Computed values

Compound  Theory  Remark  Result
TiO2–ZrO2–SiO2 glass (48 mol% TiO2, 29 mol% ZrO2, 23 mol% SiO2)  r2SCAN+rVV10  a learned potential made the glass  harmonic heat capacity at 100 K 0.223 J/g·K; harmonic heat capacity at 150 K 0.353 J/g·K; harmonic heat capacity at 200 K 0.456 J/g·K; harmonic heat capacity at 250 K 0.536 J/g·K; harmonic heat capacity at 300 K 0.598 J/g·K; harmonic heat capacity at 400 K 0.681 J/g·K
Al2O3–SiO2–Y2O3–La2O3 glass (42.5 mol% Al2O3, 33.3 mol% SiO2, 12.5 mol% Y2O3, 11.7 mol% La2O3)  r2SCAN+rVV10  a learned potential made the glass  harmonic heat capacity at 500 K 0.705 J/g·K; harmonic heat capacity at 600 K 0.739 J/g·K
glassy Fe57Co21B17C5 (at.%)  DFT (r2SCAN)  a learned potential made the glass  harmonic heat capacity at 100 K 0.236 J/g·K; harmonic heat capacity at 150 K 0.333 J/g·K; harmonic heat capacity at 200 K 0.393 J/g·K; harmonic heat capacity at 250 K 0.431 J/g·K; harmonic heat capacity at 300 K 0.457 J/g·K; harmonic heat capacity at 400 K 0.487 J/g·K
Al2O3–HfO2–SiO2–Sc2O3 glass (20.4 mol% Al2O3, 39.5 mol% HfO2, 33.1 mol% SiO2, 7 mol% Sc2O3)  r2SCAN+rVV10  a learned potential made the glass  harmonic heat capacity at 500 K 0.560 J/g·K; harmonic heat capacity at 600 K 0.587 J/g·K
TiO2–SiO2–Nb2O5 glass (87 mol% TiO2, 9.3 mol% SiO2, 3.6 mol% Nb2O5)  r2SCAN+rVV10  a learned potential made the glass  harmonic heat capacity at 500 K 0.803 J/g·K; harmonic heat capacity at 600 K 0.835 J/g·K
SnO2-Ga2O3-In2O3 glass (molar ratio 84.4:9.8:5.8)  r2SCAN+rVV10  a learned potential made the glass  harmonic heat capacity at 500 K 0.455 J/g·K; harmonic heat capacity at 600 K 0.471 J/g·K
SiO2–Na2O–P2O5 glass (78 mol% SiO2, 16.5 mol% Na2O, 5.5 mol% P2O5)  r2SCAN+rVV10  a learned potential made the glass  harmonic heat capacity at 100 K 0.323 J/g·K; harmonic heat capacity at 150 K 0.476 J/g·K; harmonic heat capacity at 200 K 0.599 J/g·K; harmonic heat capacity at 250 K 0.699 J/g·K; harmonic heat capacity at 300 K 0.783 J/g·K; harmonic heat capacity at 400 K 0.909 J/g·K
amorphous Ge22Te78 oxide  r2SCAN+rVV10  a learned potential made the glass  harmonic heat capacity at 100 K 0.186 J/g·K; harmonic heat capacity at 150 K 0.260 J/g·K; harmonic heat capacity at 200 K 0.315 J/g·K; harmonic heat capacity at 250 K 0.357 J/g·K; harmonic heat capacity at 300 K 0.389 J/g·K; harmonic heat capacity at 400 K 0.430 J/g·K